DFT results

1. AlSiCN (P3m1, No. 156), hydrogen in an interstitial position: r²SCAN+rVV10, against HSE06's band edges donor ionization energy 2.05 eV, acceptor level above the VBM 2.37 eV, distance of the deepest charge transition level from the closer band edge 2.05 eV, formation energy of interstitial H⁺ with the Fermi level at the valence band maximum 0.04 eV
2. Mo<sub>3</sub>W<sub>3</sub>TaCuS<sub>14</sub> (R3, No. 146), hydrogen in an interstitial position: r²SCAN+rVV10, against HSE06's band edges donor ionization energy 0.54 eV, acceptor level above the VBM 0.98 eV, distance of the deepest charge transition level from the closer band edge 0.54 eV, formation energy of interstitial H⁺ with the Fermi level at the valence band maximum 1.25 eV
3. IrNaS<sub>2</sub> (R-3m, No. 166), hydrogen in an interstitial position: r²SCAN+rVV10, against HSE06's band edges donor ionization energy 1.31 eV, acceptor level above the VBM 1.04 eV, distance of the deepest charge transition level from the closer band edge 1.04 eV
4. Cu3HgTeI3 (R3m), interstitial H: r²SCAN, against HSE06's band edges donor ionization energy 0.28 eV, acceptor level above the VBM 0.84 eV, distance of the deepest charge transition level from the closer band edge 0.28 eV, formation energy of interstitial H⁺ with the Fermi level at the valence band maximum 0.95 eV
5. Sr3Ga3Ge2TaO14 (P321), interstitial H: r²SCAN, against HSE06's band edges donor ionization energy 1.27 eV, acceptor level above the VBM 4.10 eV, distance of the deepest charge transition level from the closer band edge 1.27 eV, ΔE<sub>form</sub>(H_i, q = +1, E<sub>F</sub> = E<sub>VBM</sub>) for a H<sub>2</sub> gas reservoir -2.26 eV
6. Hf<sub>3</sub>GeO<sub>8</sub> (I-42m, No. 121), copper in an interstitial position: r²SCAN, against HSE06's band edges donor ionization energy 1.35 eV, distance of the deepest charge transition level from the closer band edge 2.61 eV, acceptor level above the VBM 4.76 eV
7. TiCdO<sub>3</sub> (R3c, No. 161), hydrogen in an interstitial position: r²SCAN, against HSE06's band edges donor ionization energy 0.56 eV, acceptor level above the VBM 3.54 eV, distance of the deepest charge transition level from the closer band edge 0.56 eV, ΔE<sub>form</sub>(H_i, q = +1, E<sub>F</sub> = E<sub>VBM</sub>) for a H<sub>2</sub> gas reservoir -1.62 eV
8. Ca<sub>4</sub>Sr<sub>4</sub>Ba<sub>4</sub>H<sub>5</sub>F<sub>19</sub> (P-42m, No. 111), sodium replacing calcium: r²SCAN, against HSE06's band edges donor ionization energy 1.95 eV, acceptor level above the VBM 2.02 eV, distance of the deepest charge transition level from the closer band edge 1.95 eV